With DFT-r2SCAN, we obtain for CrWO6 [P4cc] a cell volume per atom of 12.6 Å^3/atom.